Simulation summary

1. BiInGa₂O₆ (R-3, #148), R-3 atomic arrangement with 0% mixed pairs: DFT (PBE) mean atomic volume 13.7 Å3/atom
2. Ga₄Sn₃Pb (I-42m, #121): LAK (remark: doubtful) average DOS within approximately ±0.2 eV of the Fermi level 0.448 states/eV per atom
3. Ba₂TiNbTe₆ (P-3m1, #164): SevenNet-0 (machine-learned potential) (remark: without LO-TO splitting) highest phonon wavenumber at q = 0 (without LO–TO splitting) 129 cm^-1
4. Cs₂TlBiBr₆ (Fm-3m, #225), (001) in-plane biaxial strain of -1.6%: DFT (PBE) mean atomic volume 43.0 Å3/atom